First-principles data

1. sapphire (aluminum(III) oxide), Cu dopant on an Al site (CuAl), charge 0, spin 1, about C3 symmetry, nucleus: Al with 6 O at 1.86 to 1.97 Å, 2.79 Å from the atom with the most spin, mean of 3 alike: PBEsol on HSE06 geometries (remark: the isotropic part lacks core polarization) ²⁷Al isotropic hyperfine coupling constant -4.11 MHz, b(²⁷Al) = (A∥ − A_iso)/2 0.53 MHz
2. palladium thallium selenide (Pd5TlSe) [P4/mmm], structure optimized with r2SCAN: r2SCAN+SOC + Boltzmann transport with a constant relaxation time (remark: the same calculation in r2SCAN missed its lab check on Hall coefficients for a constant mean free path) ordinary RH (B ∥ a, B → 0, 295 K) -0.074 ×10⁻¹⁰ m³/C, 295 K low-field ordinary Hall coefficient (B along c, electrons negative, holes positive) -3.55 ×10⁻¹⁰ m³/C, low-field ordinary Hall constant at 295 K, averaged over field directions (positive if hole-like) -1.23 ×10⁻¹⁰ m³/C
3. reaction NbH3Cp2(g) + Si2Cl6(g) + 5/2 H2(g) → NbSi2(s) + 2 CpH(g) + 6 HCl(g): ωB97M(2) with measured sublimation enthalpies and rev-vdW-DF2's formation energy of the solid (remark: the same calculation in ωB97M-V missed its lab check) reaction enthalpy at 298 K 3.79 eV
4. F on O's site in amorphous In-Ga-Zn oxide (In:Ga:Zn = 3:1:2), at an O site originally bonded to In at 2.10 Å, In at 2.18 Å, In at 2.21 Å, In at 2.27 Å, Fermi level at the conduction band minimum, against ½F2 and ½O2: HSE06 (relaxed in HSE06) (remark: a learned potential made the glass; not checked against measurements; one site in one model) energy required to form the defect in charge state +1 -1.20 eV
5. TiAl (titanium monoaluminide) [P4/mmm], shear displacement of 1/2[1-10] across the (111) slip plane, ε⊥ = −3% (tension positive), energies as enthalpies at the resulting constant normal stress: RPBE on r2SCAN geometries (remark: not checked against measurements) unstable stacking energy, atoms relaxed only perpendicular to the fault plane 1058 mJ/m²
6. acid dissociation [Ce(C2H4NO2)(H2O)7]²⁺ ⇌ [Ce(C2H4NO2)(OH)(H2O)5]⁺ + H2O + H⁺ in water, ligand, in any protonation state: glycinate: ωB97M-V/C-PCM//B3LYP-D4 with no outer waters and a literature proton hydration energy (remark: the same calculation in ωB97M-V/SMD missed its lab check) −log₁₀ Ka (T = 25 °C) 3.9
7. Al2 cluster adsorbed on clean GaAs(110), lowest in energy among the flat-lying isomers: r2SCAN+rVV10 (remark: the flat form isn't level) d_min(Al-Al) in the cluster 2.59 Å, shortest adsorbate–As(surface) distance 2.53 Å, net Bader charge of the cluster 1.36 e, total Hirshfeld spin moment of the cluster 0.0 μ_B, metal–support adhesion energy of the whole cluster, with the free cluster held in its adsorbed shape (positive if bound) 3.53 eV
8. perovskite SrTiO3 with 1 Ti replaced by Ga and 1 O by F in a supercell of 8 formula units, lowest-energy configuration found, zero stress, space group Pm, pseudocubic axes with a ≤ b ≤ c: r2SCAN+rVV10 (remark: this method missed its lab check; the cell is polar, so this may be a frozen ferroelectric's response; its symmetry isn't settled; omits the quantum motion that keeps real SrTiO3 non-polar) soft-mode frequency along the a axis 87 cm^-1, b-axis soft-mode frequency 85 cm^-1, soft-mode frequency ωs in the c direction 119 cm^-1, relative contribution of the soft mode to the lattice dielectric constant along a 0.76, fractional soft-mode contribution to ε_ion along b 0.77, fractional soft-mode contribution to ε_ion along c 0.59